| Formula | Symmetry | System | Functional | Hole mass (harmonic mean over directions) [m_e] |
|---|---|---|---|---|
| Sn3Br2I4 | P-3m1 | - | vdW-DF-cx | 2.932 |
| Cs2HI | P4/mbm | - | MS2 | 3.650 |
| CCl3F3Ge | C2/m | keeping the CCl3F3Si lattice | rVV10 | 2.639 |
| Zn3S2Se | R3m | - | r2SCAN | 0.398 |